Calculated properties

At the PET-OMat-S (machine-learned potential) level, LaScFe4 (F-43m) (+2% uniaxial strain along [001]) shows a strain energy of 1.697 meV atom⁻¹ and a σ (uniaxial, tension positive) of 1.732 GPa.
According to PET-OMat-S (machine-learned potential), Ta3V8W (R3m) (+1.2% biaxial strain in the (0001) plane) has a strain energy of 3.310 meV atom⁻¹ and an average in-plane stress (tensile positive) of 2.906 GPa.
At the RPBE level, WHfO5 (No. 31) (uniaxial ε_[100] = -1.5%, ε_⊥ = 0) shows a strain energy of 3.120 meV atom⁻¹ and a σ (uniaxial, tension positive) of -4.628 GPa.
According to r2SCAN meta-GGA, CdHg5S6 (Pm) (-2.25% biaxial strain in the (001) plane) (remark: doubtful: it includes the strain energy of another functional's geometry) has a strain energy of 0.242 meV atom⁻¹.
At the PET-OMat-S (machine-learned potential) level, SnTiBa2O6 (No. 38) (+0.8% [100] uniaxial strain) shows a strain energy of 0.537 meV atom⁻¹ and a σ (uniaxial, tension positive) of 1.504 GPa.
According to GGA-PBE, Hg2SeS (P-4m2) (-2.4% biaxial strain in the (100) plane) has a strain energy of 7.557 meV atom⁻¹ and an average in-plane stress (tensile positive) of -1.743 GPa.
According to PET-MAD-S 1.6 (machine-learned potential), Zr2La2O7 pyrochlore (-3% [110] uniaxial strain) has a strain energy of 9.575 meV atom⁻¹ and a σ (uniaxial, tension positive) of -7.185 GPa.
At the GGA-PBEsol level, HfSnO4 (Cmmm) (+1.6% biaxial strain in the (010) plane, other dimensions held) shows a strain energy of 10.42 meV atom⁻¹ and an average in-plane stress (tensile positive) of 8.559 GPa.
According to PBE+D3(BJ), Mo3WS8 (No. 187) (uniaxial ε_[11-20] = +1.5%, ε_⊥ = 0) has a strain energy of 2.528 meV atom⁻¹ and a σ (uniaxial, tension positive) of 3.346 GPa.
At the MACE-MPA-0 (machine-learned potential) level, CrWGe2Si2 (No. 38) (+2% biaxial strain in (100), no Poisson relaxation) shows a strain energy of 14.10 meV atom⁻¹ and an average in-plane stress (tensile positive) of 7.527 GPa.
At the PET-OMat-S (machine-learned potential) level, NbSiC2 (P3m1) (-0.8% biaxial strain in the (0001) plane) shows a strain energy of 1.652 meV atom⁻¹ and an average in-plane stress (tensile positive) of -2.724 GPa.
At the GGA-PBEsol level, K2Sr3La2O7 (Immm) (-1.2% uniaxial strain along [100]) shows a strain energy of 1.082 meV atom⁻¹ and a σ (uniaxial, tension positive) of -1.476 GPa.
According to MACE-MPA-0 (machine-learned potential), ZrSc2BaS4 (No. 12) (+1.5% (001) biaxial strain) has a strain energy of 3.738 meV atom⁻¹ and an average in-plane stress (tensile positive) of 1.762 GPa.
At the SevenNet-l3i5+D3(BJ) (machine-learned potential) level, α-Li3N (-1% (0001) biaxial strain) shows a strain energy of 1.209 meV atom⁻¹ and an average in-plane stress (tensile positive) of -1.862 GPa.
At the non-SCC DFTB (tight binding) level, diamond (C) (-1% (111) biaxial strain) shows a strain energy of 4.994 meV atom⁻¹ and an average in-plane stress (tensile positive) of -14.44 GPa.
At the PET-OMat-S (machine-learned potential) level, a nanosheet of NiSBr (uniaxial ε = +1.5% along the shortest lattice translation) shows a strain energy of 1.407 meV atom⁻¹ and a uniaxial stress (tension positive) of 1.142 N/m.
At the PET-OMat-S (machine-learned potential) level, CrNbSi (No. 189) (+1.6% [11-20] uniaxial strain) shows a strain energy of 2.798 meV atom⁻¹ and a σ (uniaxial, tension positive) of 4.043 GPa.
According to GFN1-xTB (tight binding), Co3Ni5Si3Ge (Pm) (+3.38% shear strain between [001] and [100]) has a strain energy of 0.904 meV atom⁻¹ and a shear stress τ of 0.789 GPa.
At the PET-MAD-S 1.6 (machine-learned potential) level, NbTa6C7 (No. 166) (+2% biaxial strain in (0001), no Poisson relaxation) shows a strain energy of 15.11 meV atom⁻¹ and an average in-plane stress (tensile positive) of 10.62 GPa.
At the MACE-MPA-0 (machine-learned potential) level, NbRuSr2O6 (No. 123) (+1% (001) biaxial strain) shows a strain energy of 2.258 meV atom⁻¹ and an average in-plane stress (tensile positive) of 2.675 GPa.
According to GGA-PBEsol, SiGe (No. 166) (-1% (0001) biaxial strain) has a strain energy of 2.703 meV atom⁻¹ and an average in-plane stress (tensile positive) of -2.015 GPa.
According to MACE-MPA-0 (machine-learned potential), RuV2CoO6 (No. 146) (+1% (0001) biaxial strain) has a strain energy of 1.294 meV atom⁻¹ and an average in-plane stress (tensile positive) of 1.931 GPa.
According to rev-vdW-DF2, WSnO5 (No. 51) (-1.6% (001) biaxial strain) (remark: doubtful) has a strain energy of 4.813 meV atom⁻¹.
According to GGA-PBEsol, HfO2 (No. 137) (+1.5% (001) biaxial strain) has a strain energy of 8.674 meV atom⁻¹ and an average in-plane stress (tensile positive) of 8.823 GPa.
At the GGA-PBE level, Ca4RbAsO3 (No. 187) (+1.6% [0001] uniaxial strain) shows a strain energy of 0.708 meV atom⁻¹ and a σ (uniaxial, tension positive) of 0.672 GPa.
At the PET-MAD-S 1.6+D3(BJ) (machine-learned potential) level, InSc2YN4 (No. 166) (uniaxial ε_[0001] = -3.6%, ε_⊥ = 0) shows a strain energy of 18.90 meV atom⁻¹ and a σ (uniaxial, tension positive) of -13.93 GPa.
According to PET-MAD-S 1.6+D3(BJ) (machine-learned potential), Mo3WSe8 (No. 187) (+1% [1-100] uniaxial strain) has a strain energy of 1.052 meV atom⁻¹ and a σ (uniaxial, tension positive) of 1.607 GPa.
At the GGA-PBEsol level, GaInN2 (No. 156) (+1.5% (0001) biaxial strain) shows a strain energy of 5.192 meV atom⁻¹ and an average in-plane stress (tensile positive) of 4.222 GPa.
According to MACE-MPA-0 (machine-learned potential), Sn2NiPdAg4 (No. 6) (+1% (001) biaxial strain) has a strain energy of 1.134 meV atom⁻¹ and an average in-plane stress (tensile positive) of 1.035 GPa.
According to PET-OMat-S (machine-learned potential), VZr2HfN4 (No. 25) (+1.2% [010] uniaxial strain) has a strain energy of 2.203 meV atom⁻¹ and a σ (uniaxial, tension positive) of 5.115 GPa.
According to r2SCAN meta-GGA, Bi3Li2NaS6 (No. 12) (-1.5% (010) biaxial strain) has a strain energy of 2.896 meV atom⁻¹ and an average in-plane stress (tensile positive) of -1.417 GPa.
According to SevenNet-0 (machine-learned potential), Co5Pd (R32) (-3% uniaxial strain along [1-100]) has a strain energy of 4.333 meV atom⁻¹ and a σ (uniaxial, tension positive) of -4.255 GPa.